First-principles data

1. Zn$_2$Au$_2$Pd$_5$ (C2/m, #12): PBEsol B$_0$ 177 GPa